{"compound": "tetragonal yttrium disilicide (001) on orthorhombic ZrGeTe4(010)", "method": "r2SCAN+rVV10", "minimum interfacial distance [angstrom]": 2.72, "interface dipole potential step ΔV [eV]": -0.151}
{"compound": "cubic BaNbO3(100) contact on indium monoselenide (0001) [P-6m2]", "method": "r2SCAN+rVV10 with HSE06 band edges", "remark": "this method failed a lab check: a barrier's change between two metals on one substrate", "n-type SBH [eV]": -0.225, "p-type SBH [eV]": 1.33}
{"compound": "Pm-3m HoMg(110) on F-43m SiGe(110)", "method": "r2SCAN+rVV10 with HSE06 band edges", "remark": "this method failed a lab check: a barrier's change between two metals on one substrate; 4f levels left out", "n-type SBH [eV]": 0.567, "p-type SBH [eV]": 0.441}
{"compound": "β-W(100) on rhombohedral boron(01-12)", "method": "r2SCAN+rVV10", "minimum interfacial distance [angstrom]": 2.29, "interface dipole potential step ΔV [eV]": 0.807}